We ran r²SCAN+rVV10 on Rb3K2TlI6 (C2/m) and found that its atomic volume is 45.6 Å³ per atom.
We ran r²SCAN on Ba2UO5 (C2/c) and found that its atomic volume is 18.3 Å³ per atom.
When Sr2YWO6 (C2/m) is calculated with r²SCAN+U, the atomic volume is 14.0 Å³ per atom.
We ran r²SCAN on Lu5In3 (P63/mcm) and found that its atomic volume is 26.8 Å³ per atom.
When NaLiSn2S4 (Fmm2) is calculated with r²SCAN, the atomic volume is 22.3 Å³ per atom.
We ran r²SCAN+rVV10 on Sr4Ga2Bi5 (P2/m) and found that its atomic volume is 32.9 Å³ per atom.
When Pd6CuSn2 (P42/mnm) is calculated with r²SCAN, the atomic volume is 15.6 Å³ per atom.
When Hf6FeP2 (P-62m) is calculated with r²SCAN, the atomic volume is 17.9 Å³ per atom.
We ran r²SCAN+U on CsSr2NpO5 (Immm) and found that its atomic volume is 18.4 Å³ per atom.
When C4H6AgN3O5 (Pnma) is calculated with r²SCAN+rVV10, the atomic volume is 9.5 Å³ per atom.
We ran r²SCAN+U+rVV10 on Cs3Pb2CuCl9 (C2/m) and found that its atomic volume is 31.0 Å³ per atom.
When ZnAu2Br4 (I-42m) is calculated with r²SCAN+rVV10, the atomic volume is 28.1 Å³ per atom.